Computed values

S migration in bulk fcc Au by DFT (PBEsol) (remark: the same calculation in r2SCAN missed its lab check) => migration barrier of the pair of substitutional S and a vacancy on Au sites 0.69 eV, migration barrier of the S interstitial or interstitialcy 0.35 eV
amorphous Ga-Zn mixed oxide with a molar Ga-to-Zn ratio of 5:1, O atom (bonded to 4 Ga at 1.83 to 2.34 Å), quenched structure 8, no defects by LAK on r2SCAN geometries (remark: such values missed their lab check; a learned potential made the glass) => quadrupole coupling C_Q of ¹⁷O -3.53 MHz